Simulation summary

Q: What does HSE give for ZrHf<sub>3</sub>CN<sub>3</sub> (Pm-3m) (+0.8% (110) biaxial strain)?
A: The atomic volume is 12 Å³ per atom.